First-principles data

[r2SCAN+U] CoCrF6 (space group P21/c), substrate: sapphire(1-102): strain at the best simple match to sapphire(1−102) = 4.8 %, smallest cell that fits sapphire(1−102) within 2% = 220 Å²